Ba2Mn3GaGeAs3 [P1, #1] was studied in r²SCAN, where its density equals 5.69 g/cm³, its energy above competing phases equals 83 meV/atom, its cohesive energy equals 3.69 eV/atom and its states at Fermi level equals 0.07 per eV per atom.

Within r²SCAN, BeAu2SiSe4 [I222, #23] is found to have a density of 6.58 g/cm³ and a cohesive energy of 3.61 eV/atom.

Within r²SCAN, Mn2Fe3Ni3 [P-4m2] is found to have a density of 7.84 g/cm³, an energy above competing phases of 77 meV/atom, a cohesive energy of 4.40 eV/atom and a states at Fermi level of 0.52 per eV per atom.

Within r²SCAN, GdAlNb2O6 [C2/m, #12] is found to have a density of 6.20 g/cm³, an energy above competing phases of 48 meV/atom and a cohesive energy of 6.83 eV/atom.

Within r²SCAN, Cs2Rb8Cr11Te16 [P1] is found to have a density of 4.39 g/cm³, an energy above competing phases of 35 meV/atom and a cohesive energy of 2.95 eV/atom.

Mo2IrB2 [Pnnm, #58] was studied in r²SCAN, where its density equals 12.04 g/cm³, its energy above competing phases equals 43 meV/atom, its cohesive energy equals 6.58 eV/atom and its states at Fermi level equals 0.47 per eV per atom.

BaAg6Al4Ge2O12 [C2/m, #12] was studied in r²SCAN, where its density equals 6.39 g/cm³, its energy above competing phases equals 41 meV/atom, its cohesive energy equals 5.08 eV/atom and its states at Fermi level equals 0.03 per eV per atom.

TiMo6S8 [P1, #1] was studied in r²SCAN, where its density equals 5.43 g/cm³, its energy above competing phases equals 13 meV/atom and its cohesive energy equals 5.05 eV/atom.

Ca2CrRe2O12 [P2_1, #4] was studied in r²SCAN, where its density equals 4.02 g/cm³, its energy above competing phases equals 29 meV/atom and its cohesive energy equals 5.61 eV/atom.

Within r²SCAN, changchengite (BiIrS) is found to have a density of 12.15 g/cm³, an energy above competing phases of -29 meV/atom and a cohesive energy of 4.44 eV/atom. Experiment gives BiIrS (P213) a density of 12.41 g/cm³ (pyrite type, 298 K, ordered, X-ray density).

Within r²SCAN+rVV10, PbBiS3Cl [C2/m, #12] is found to have a density of 6.12 g/cm³, an energy above competing phases of 34 meV/atom and a cohesive energy of 3.33 eV/atom.

CsZnScS3 [R3m] was studied in r²SCAN+rVV10, where its density equals 4.00 g/cm³, its energy above competing phases equals 60 meV/atom and its cohesive energy equals 4.28 eV/atom.

HoPdGa [Pnma] was studied in r²SCAN, where its density equals 9.84 g/cm³, its energy above competing phases equals -39 meV/atom and its states at Fermi level equals 0.53 per eV per atom.

SrScS2 [R-3m, #166] was studied in r²SCAN, where its density equals 3.75 g/cm³, its energy above competing phases equals 89 meV/atom, its cohesive energy equals 5.13 eV/atom and its states at Fermi level equals 0.45 per eV per atom.

NiS [P4_2/mmc, #131] (nonmagnetic calculation) was studied in r²SCAN, where its density equals 4.82 g/cm³, its cohesive energy equals 4.23 eV/atom and its states at Fermi level equals 0.095 per eV per atom. As measured, NiS (phase not stated) has a density of 5500 kg/m³, or 5.5 g/cm³ and a cohesive energy of 797 kJ/mol (heats of formation).

Within r²SCAN+rVV10, CsTlIn2Te4 [C2/c, #15] is found to have a density of 5.47 g/cm³, an energy above competing phases of 41 meV/atom and a cohesive energy of 2.96 eV/atom.

Within r²SCAN, TiNb2C3 [C2/m] is found to have a density of 6.85 g/cm³, an energy above competing phases of -2 meV/atom, a cohesive energy of 7.51 eV/atom and a states at Fermi level of 0.31 per eV per atom.

Sr3Ni2O6 [R-3c, #167] was studied in r²SCAN+U, where its density equals 5.65 g/cm³ and its energy above competing phases equals -8 meV/atom.

Within r²SCAN, CaHfNi2Sb2 [I-42d, #122] is found to have a density of 8.06 g/cm³, an energy above competing phases of -4 meV/atom and a cohesive energy of 4.58 eV/atom.

PtSnS [Pca21] was studied in r²SCAN, where its density equals 9.82 g/cm³, its energy above competing phases equals -100 meV/atom and its cohesive energy equals 4.63 eV/atom. In the lab, PtSnS (orthorhombic) shows a density of 10.06 g/cm³ (X-ray density).

Within r²SCAN+rVV10, CaSn3Te4 [R3m, #160] is found to have a density of 5.88 g/cm³, an energy above competing phases of 7 meV/atom and a cohesive energy of 3.52 eV/atom.

Al2GeSe4 [C2, #5] was studied in r²SCAN+rVV10, where its density equals 4.10 g/cm³, its energy above competing phases equals 79 meV/atom and its cohesive energy equals 3.90 eV/atom.

ZnAl2TiN4 [Pc, #7] was studied in r²SCAN, where its density equals 4.15 g/cm³, its energy above competing phases equals 21 meV/atom and its cohesive energy equals 5.39 eV/atom.

Within r²SCAN+rVV10, KNa2CoV2O8 [P-3, #147] is found to have a density of 3.66 g/cm³, an energy above competing phases of 32 meV/atom and a cohesive energy of 5.18 eV/atom.